First-principles data

cyclo[C(CHCH)CHCHCHCH] adsorbed on Co(0001) by rev-vdW-DF2 → shortest C–Co bond length between adsorbate and surface 1.93 Å, longest C-C bond length in the adsorbate 1.47 Å
CH2CCHCCH on the mixed aluminum/cobalt-terminated CoAl (110) surface by rev-vdW-DF2 → shortest C–Co bond length between adsorbate and surface 1.90 Å, shortest C–Al bond length between adsorbate and surface 2.09 Å, C–H bond length in the adsorbate 1.10 Å, longest C-C bond length in the adsorbate 1.45 Å